Computed values

r2SCAN+rVV10 predicts that a Cl atom (in ClGa; bonded to Ga) of reacted GaCl3 (split into ClGa (on Co) and 2 × Cl (on Co)) on adsorbate-free Co (0001) facet (at a coverage of 1.19/nm²) (remark: other products may be lower) has an internuclear distance of the chlorine-gallium bond of 2.12 Å and a vertical distance above the highest heavy atom of the adsorbate-free surface of 4.1 Å.